Calculations on the α-titanium monoxide (010) surface (on: cation) with r²SCAN+U yield an adsorption energy ΔE_ads of H bound to a surface metal or metalloid ion of -0.60 eV, an adsorption energy ΔE_ads of O bound to a surface metal or metalloid ion of -2.71 eV and an adsorption energy of H on a metal or metalloid ion less that of O of 2.10 eV.